{"formula": "aqueous cleavage of the Si-N bond of Si(OSi(OH)3)(OH)2-NHSiH3 (a cluster model of nitride with silica on it) by HO2⁻ (keeping its O-O bond)", "case": "microsolvated by 3 extra waters, 1 mol/L etchant, associative route", "xc": "PBE0-D3(BJ)/SMD//B3LYP-D4", "remark": "this method missed its lab check", "Gibbs free energy of the reactant complex relative to the separated reactants at 25 °C [kJ mol⁻¹]": -27.7, "activation free energy from the separated reactants to the first transition state (Si–O bond formation) at 25 °C [kJ mol⁻¹]": 9.7, "relative Gibbs energy of intermediate 1 (adduct, 25 °C, separated reactants = 0) [kJ mol⁻¹]": -2.1, "ΔG‡(TS2, H transfer) measured from the separated reactants at 25 °C [kJ mol⁻¹]": 17.1, "Gibbs free energy of the second intermediate (adduct) relative to the separated reactants at 25 °C [kJ mol⁻¹]": -7.1, "G(TS3, Si-N breaking) − ΣG(isolated reactants) at 25 °C [kJ mol⁻¹]": 4.9}
{"formula": "HF₂⁻ attack on SiH(OH)₂-H in water leading to Si–H cleavage", "case": "microsolvated by 3 extra waters, 1 mol/L etchant, associative route", "xc": "DLPNO-CCSD(T)/CBS//B3LYP-D4 plus ωB97M-V/SMD solvation", "remark": "this method missed its lab check", "Gibbs free energy of the reactant complex relative to the separated reactants at 25 °C [kJ mol⁻¹]": 10.8, "activation free energy from the separated reactants to the first transition state (Si–F bond formation) at 25 °C [kJ mol⁻¹]": 41.6, "Gibbs free energy of the intermediate (adduct) relative to the separated reactants at 25 °C [kJ mol⁻¹]": 23.4, "ΔG_TS2 (Si-H breaking + H transfer, T = 25 °C, relative to the free reactants) [kJ mol⁻¹]": 58.2, "Gibbs free energy of the product complex relative to the separated reactants at 25 °C [kJ mol⁻¹]": -89.6}
{"formula": "breaking of the Al-O bond in a cluster model of Al₂O₃, Al(OH)₂(H₂O)-OAl(OH)₂(H₂O), by aqueous H₂O₂ along a pathway that preserves the latter's O-O bond", "case": "3 added explicit waters, c(etchant) = 1 mol/L, via initial addition of the new group to the metal", "xc": "ωB97M-V/C-PCM//B3LYP-D4", "remark": "this method missed its lab check; includes the metal's uptake of water; the metal may hold too few waters; forms with a further bridge, which can be much lower, were left out", "Gibbs free energy of the reactant complex relative to the separated reactants at 25 °C [kJ mol⁻¹]": -27.6, "ΔG of the second intermediate vs. separated reactants (bond intact, new ligand other than H2O on the metal, 25 °C) [kJ mol⁻¹]": -23.6, "Gibbs free energy of TS3 (Al-O bond cleavage and H transfer) relative to the separated reactants at 25 °C [kJ mol⁻¹]": 25.8}
{"formula": "Ti-O bond-breaking reaction in wet etching of Ti silicate by aqueous HCl (cluster model Ti(OSiH₃)₂(OH)-OSiH₃)", "case": "via initial addition of the incoming ligand to the metal, 1 M etchant as a preformed complex, 3 added explicit waters", "xc": "ωB97M-V/C-PCM//B3LYP-D4", "remark": "this method missed its lab check; includes the metal's uptake of water; the metal may hold too few waters; forms with a further bridge, which can be much lower, were left out", "Gibbs free energy of the reactant complex relative to the separated reactants at 25 °C [kJ mol⁻¹]": -29.7, "activation free energy from the separated reactants to the first transition state (Ti–Cl bond formation) at 25 °C [kJ mol⁻¹]": 18.9, "G(intermediate) − G(separated reactants) at 25 °C (bond intact, new non-aqua ligand on the metal) [kJ mol⁻¹]": -1.4, "G(TS2) − G(separated reactants) for the Ti–O bond-breaking step at 25 °C [kJ mol⁻¹]": 28.2, "Gibbs free energy of the product complex relative to the separated reactants at 25 °C [kJ mol⁻¹]": 0.3}
{"formula": "NH₂O⁻-induced splitting of Si(GeH₃)₃-GeH₃ (SiGe model cluster) at its Si–Ge bond under aqueous conditions", "case": "microsolvated by 3 extra waters, 1 mol/L etchant, associative route", "xc": "ωB97M-V/C-PCM//B3LYP-D4", "remark": "this method missed its lab check", "Gibbs free energy of the reactant complex relative to the separated reactants at 25 °C [kJ mol⁻¹]": 38.3, "activation free energy from the separated reactants to the first transition state (Si–O bond formation) at 25 °C [kJ mol⁻¹]": 30.6, "relative Gibbs energy of intermediate 1 (adduct, 25 °C, separated reactants = 0) [kJ mol⁻¹]": 0.7, "ΔG(IM2) relative to isolated reactants (bond cleaved, new group on central atom, T = 25 °C) [kJ mol⁻¹]": 31.2, "ΔG(TS3, H transfer) vs. separated reactants at 25 °C [kJ mol⁻¹]": 60.6, "Gibbs free energy of the product complex relative to the separated reactants at 25 °C [kJ mol⁻¹]": -53.0}
{"formula": "Si–O bond-breaking reaction of the OH⁻ anion with the titanium silicate cluster SiF₃-OTi(OH)₃ in water", "case": "microsolvated by 3 extra waters, 1 mol/L etchant, associative route", "xc": "ωB97M-V/SMD//B3LYP-D4", "remark": "this method missed its lab check; includes the metal's uptake of water; the metal may hold too few waters; forms with a further bridge, which can be much lower, were left out", "Gibbs free energy of the reactant complex relative to the separated reactants at 25 °C [kJ mol⁻¹]": -44.1, "first transition-state free energy with respect to infinitely separated reactants (silicon–oxygen bond formation and hydrogen transfer, 25 °C) [kJ mol⁻¹]": -22.3, "relative Gibbs energy of intermediate 1 (adduct, 25 °C, separated reactants = 0) [kJ mol⁻¹]": -67.1, "Gibbs free energy change ΔG on going from the separated reactants to the second TS (Si–O bond formation) at 25 °C [kJ mol⁻¹]": -37.1, "Gibbs free energy of the second intermediate (adduct) relative to the separated reactants at 25 °C [kJ mol⁻¹]": -41.8, "relative free energy ΔG of the adduct INT3 at 25 °C with the separated reactants as reference [kJ mol⁻¹]": -44.5}
{"formula": "wet-etch cleavage of the Si-C bond of Si(OH)₃-CH₂F by OH⁻ in water (cluster stand-in for an as-deposited or plasma-exposed low-k film)", "case": "microsolvated by 3 extra waters, 1 mol/L etchant, associative route", "xc": "DLPNO-CCSD(T)/CBS//B3LYP-D4 plus ωB97M-V/SMD solvation", "remark": "this method missed its lab check", "Gibbs free energy of the reactant complex relative to the separated reactants at 25 °C [kJ mol⁻¹]": -14.2, "activation free energy from the separated reactants to the first transition state (Si–O bond formation) at 25 °C [kJ mol⁻¹]": 34.4, "Gibbs free energy of the intermediate (adduct) relative to the separated reactants at 25 °C [kJ mol⁻¹]": 2.2, "Gibbs free energy of TS2 (Si–C bond cleavage with H transfer) relative to the separated reactants at 25 °C [kJ mol⁻¹]": 89.5, "Gibbs free energy of the product complex relative to the separated reactants at 25 °C [kJ mol⁻¹]": -121.6}
{"formula": "aqueous Ta–N bond cleavage by H₂O₂ (O–O bond intact) in the TaO(OH)₂-NHTaO(OH)₂ cluster model of an oxidized tantalum nitride surface", "case": "3 added explicit waters, c(etchant) = 1 mol/L, via initial addition of the new group to the metal", "xc": "ωB97M-V/SMD//B3LYP-D4", "remark": "this method missed its lab check; includes the metal's uptake of water; the metal may hold too few waters; forms with a further bridge, which can be much lower, were left out", "Gibbs free energy of the reactant complex relative to the separated reactants at 25 °C [kJ mol⁻¹]": -99.8, "activation free energy from the separated reactants to the first transition state (Ta–O bond formation) at 25 °C [kJ mol⁻¹]": -94.5, "ΔG of the first intermediate (bond unbroken, new non-aqua ligand on the metal) vs. separated reactants at 25 °C [kJ mol⁻¹]": -114.1, "ΔG of the second intermediate vs. separated reactants (bond intact, new ligand other than H2O on the metal, 25 °C) [kJ mol⁻¹]": -115.2, "G(TS3, Ta-N breaking) − ΣG(isolated reactants) at 25 °C [kJ mol⁻¹]": -72.1}
{"formula": "the aqueous cleavage of the Zr-N bond of ZrF3-NHZr(OH)3 (a cluster model of the oxidised surface of a nitride of Zr) by acid hydrolysis with H3O⁺", "case": "3 further explicit waters, etchant at 1 mol/L, hydrolysis", "xc": "ωB97M-V/SMD//B3LYP-D4", "remark": "this method missed its lab check; includes the metal's uptake of water; the metal may hold too few waters; forms with a further bridge, which can be much lower, were left out", "Gibbs free energy of the reactant complex relative to the separated reactants at 25 °C [kJ mol⁻¹]": -190.0, "ΔG(TS) relative to separated reactants (Zr–N bond breaking, H transfer, 25 °C) [kJ mol⁻¹]": -127.5}
{"formula": "Si–O bond cleavage in SiH(CH₃)₂-OSiH₃ (silylated oxide or low-k film cluster model) by OH⁻ in aqueous solution", "case": "microsolvated by 3 extra waters, 1 mol/L etchant, associative route", "xc": "ωB97M-V/SMD//B3LYP-D4", "remark": "this method missed its lab check", "Gibbs free energy of the reactant complex relative to the separated reactants at 25 °C [kJ mol⁻¹]": 38.0, "activation free energy from the separated reactants to the first transition state (Si–O bond formation) at 25 °C [kJ mol⁻¹]": 55.8, "Gibbs free energy of the intermediate (adduct) relative to the separated reactants at 25 °C [kJ mol⁻¹]": 40.5, "G(TS2) − G(separated reactants) for the Si–O bond-breaking step at 25 °C [kJ mol⁻¹]": 49.0, "Gibbs free energy of the product complex relative to the separated reactants at 25 °C [kJ mol⁻¹]": 2.9}
{"formula": "aqueous-phase Si–O bond rupture by H₂F₃⁻ in a strained SiO₂ model (Si(OH)₂-O unit of the Si(OH)₂O(SiH₂O) ring)", "case": "microsolvated by 3 extra waters, 1 mol/L etchant, associative route", "xc": "ωB97M-V/SMD//B3LYP-D4", "remark": "this method missed its lab check", "Gibbs free energy of the reactant complex relative to the separated reactants at 25 °C [kJ mol⁻¹]": 6.0, "activation free energy from the separated reactants to the first transition state (Si–F bond formation) at 25 °C [kJ mol⁻¹]": 23.2, "Gibbs free energy of the intermediate (adduct) relative to the separated reactants at 25 °C [kJ mol⁻¹]": -23.5, "Gibbs free energy of the product complex relative to the separated reactants at 25 °C [kJ mol⁻¹]": -111.0}
{"formula": "the aqueous cleavage of the In-N bond of In(OH)2(H2O)-NHIn(OH)2(H2O) (a cluster model of InN) by HCl", "case": "3 further explicit waters, etchant at 1 mol/L, its parts already together, a path on which the metal first binds the new group", "xc": "r2SCAN-D4/SMD//B3LYP-D4", "remark": "this method missed its lab check; includes the metal's uptake of water; the metal may hold too few waters; forms with a further bridge, which can be much lower, were left out", "Gibbs free energy of the reactant complex relative to the separated reactants at 25 °C [kJ mol⁻¹]": -95.0, "activation free energy from the separated reactants to the first transition state (In–Cl bond formation) at 25 °C [kJ mol⁻¹]": -74.7, "G(intermediate) − G(separated reactants) at 25 °C (bond intact, new non-aqua ligand on the metal) [kJ mol⁻¹]": -113.4, "free energy of the second transition state (In–N bond breaking and hydrogen transfer) with respect to the isolated reactants at 25 °C [kJ mol⁻¹]": -58.6, "Gibbs free energy of the product complex relative to the separated reactants at 25 °C [kJ mol⁻¹]": -131.4}